First-principles data

When HfZrTa3NbC6 (Cm) is calculated with r2SCAN, the minimum first-shell distance around Nb is 2.227 Å and the distance from niobium to the furthest atom in its first coordination sphere is 2.290 Å. When VCo$_3$ (I4/mmm) is calculated with PBE, the density of states within about 0.2 eV of the Fermi energy is 1.068 states/eV per atom, the mean carrier speed at the Fermi energy is 2.497 10⁵ m/s, the spin polarization near E$_F$ is -38.97 % and the maximum local spin moment is 1.114 Bohr magnetons.